Simulation summary

We ran DFT (r2SCAN) on AgV2O6 in P-1 and found that its distance to the next valence band of its spin is 0.50 eV. When KDyMo2O8 in Pbcn, orthorhombic is calculated with r²SCAN shifted to the HSE06 gap, the refractive index at 589 nm (along a) is 2.00, the refractive index at 589 nm (along b) is 2.00 and the refractive index at 589 nm (along c) is 1.98. When RbAc(SO4)2 in P-1, triclinic is calculated with hybrid DFT (HSE06), the computed band gap is 7.77 eV. We ran r²SCAN+rVV10 on Cs4InSbCl12 in P4/mmm, tetragonal and found that its electrons per atom (filled shells, Cs 5p) is 6.0, its band centre from the valence band top (filled shells, Cs 5p) is -6.09 eV, its electrons per atom (filled shells, In 5s) is 0.8, its band centre from the valence band top (filled shells, In 5s) is -5.47 eV, its electrons per atom (filled shells, In 5p) is 1.4 and its electrons per atom (filled shells, Sb 5s) is 1.3. When GeSb4Se7 in P-3m1, trigonal is calculated with r²SCAN shifted to the HSE06 gap + spin-orbit coupling, the computed onset above band gap is 0.32 eV, the onset of direct absorption at 10 per μm is 1.18 eV, the direct absorption at 589 nm is 76 per μm and the efficiency of an ideal solar cell 0.5 μm thick by direct absorption is 4.0 %. When Na2PaTi2S6 in C2/m is calculated with DFT (r2SCAN), the volume is 21.7 Å³/atom. We ran DFT (r2SCAN) on Sr2Au6InGa in C2/m, monoclinic and found that its nearest neighbours (Au–Ga) is 2.58 Å, its nearest neighbours (Au–In) is 2.74 Å and its nearest neighbours (Sr–Au) is 3.26 Å. We ran r²SCAN shifted to the HSE06 gap + spin-orbit coupling on Sr3Bi2Se6 in R-3m, rhombohedral and found that its refractive index at 589 nm (across c) is 3.54 and its refractive index at 589 nm (along c) is 3.37. When Er6Zn23 in Fm-3m, cubic is calculated with DFT (r2SCAN), the absorption of a small sphere in water (400 to 700 nm) is 12 μm²/μm³ and the absorption of a small sphere in water (700 to 1350 nm) is 3.6 μm²/μm³. We ran DFT (r2SCAN) on LaEuGa3O7 in Cmm2, orthorhombic and found that its states at the Fermi level per eV per atom of its element (O 2p) is 0.004. We ran hybrid DFT (HSE06) on TlGdCu2F8 in I422 and found that its computed band gap is 3.80 eV. When Cs2Pu3RuO12 in C2/m, monoclinic is calculated with DFT (r2SCAN), the net moment is 0.56 μB/atom. We ran DFT (r2SCAN) on La4SnGeO in Cmcm, orthorhombic and found that its nearest neighbours (La–O) is 2.42 Å, its nearest neighbours (La–Ge) is 3.16 Å and its nearest neighbours (La–Sn) is 3.32 Å. We ran DFT (r2SCAN) on BaAg2P4 in Fddd and found that its field gradient Vzz (Ba) is 12.0 ×10²¹ V/m², its field gradient's asymmetry (Ba) is 0.22, its quadrupole coupling size (Ba) is 68.7 MHz, its highest NQR line (Ba) is 34.6 MHz, its field gradient Vzz (Ag) is 2.75 ×10²¹ V/m² and its field gradient's asymmetry (Ag) is 0.75. We ran r²SCAN+rVV10 on CsNpTe2Cl in P2_1/m, monoclinic and found that its mean electron mass is 9.00 m_e. We ran DFT (r2SCAN) on TaFe4Ru in F-43m and found that its nearest neighbours (Fe–Fe) is 2.40 Å, its nearest neighbours (Fe–Ru) is 2.81 Å and its nearest neighbours (Ta–Fe) is 2.82 Å. When Ba2YF7 in C2/c, monoclinic is calculated with DFT (r2SCAN), the energy above hull is 39 meV/atom, the cohesive energy is 5.73 eV/atom and the density is 5.45 g/cm³. We ran DFT (r2SCAN) on La4Ni3Ge8 in Pmm2 and found that its elastic constant (C44) is 56.0 GPa, its elastic constant (C55) is 62.7 GPa and its elastic constant (C66) is 51.5 GPa. When La6RuGa3 in P2_1/c, monoclinic is calculated with DFT (r2SCAN), the mean Bader charge (La) is 1.06 e, the mean Bader charge (Ru) is -1.81 e and the mean Bader charge (Ga) is -1.52 e. We ran r²SCAN+rVV10 on C13H12F3NO2 in P2_1, monoclinic and found that its field gradient Vzz (N) is -8.72 ×10²¹ V/m², its field gradient's asymmetry (N) is 0.09, its quadrupole coupling size (N) is 4.31 MHz and its highest NQR line (N) is 3.33 MHz. When Sr2Zn3AlSn4 in P-4m2, tetragonal is calculated with DFT (r2SCAN), the absorption of a small sphere in water (400 to 700 nm) is 11 μm²/μm³ and the absorption of a small sphere in water (700 to 1350 nm) is 5.2 μm²/μm³. When Li4Ba3P4 in Immm is calculated with hybrid DFT (HSE06), the computed band gap is 0.98 eV. We ran DFT (r2SCAN) on ordered RuSn0.5Ge0.5 in P4/mmm, tetragonal and found that its absorption of a small sphere in water (400 to 700 nm) is 14 μm²/μm³ and its absorption of a small sphere in water (700 to 1350 nm) is 7.0 μm²/μm³. When K2Sc2P2O in I4/mmm is calculated with DFT (r2SCAN), the volume is 21.9 Å³/atom.